Compound & Space group & Case & Functional & Remark & Result \\
\hline
Ag & Fm-3m & Ir on Ag's site at the 1/2⟨110⟩ edge dislocation, Burgers vector 1/2⟨110⟩, line along ⟨112⟩, glide plane (111), one defect per 9.9 Å of line & GGA-PBEsol & - & shortest bond length of Ir at the dislocation core 2.76 angstrom; q_Löwdin(Ir) at the dislocation core -0.43 e; lowest-energy site to core center distance 6.4 angstrom; percentage excess in Voronoi volume at its preferred site in the pristine core -2.1 % \\
single Ir interstitial in silicon-rich amorphous SiN:H with 13% H content & - & q = +1, ensemble mean over amorphous models, lowest-energy site in each & r²SCAN & this method missed its lab check; the glass is a bond-switching model & shortest interatomic distance from Ir 1.96 angstrom \\
excess Ir atom in non-crystalline Zn2SiO4 & - & q = +1, ensemble mean over amorphous models, lowest-energy site in each & r²SCAN & this method missed its lab check; a learned potential made the glass & shortest interatomic distance from Ir 2.03 angstrom \\